DFT results

When ZrH4 (space group C2/c, #15) is calculated with r2SCAN (remark: doubtful: it includes the strain energy of another functional's geometry), the ΔE relative to Cmcm is 778.7 meV/atom.